When a (100) slab of Rh₄Cr₃ (I4/mmm) (5.3 Å thick layer) is calculated with HSE06 (remark: doubtful: the cells may differ in a second way, such as a distortion that only some of them made, so their differences needn't come from the stated change), the work function is 4.7 eV.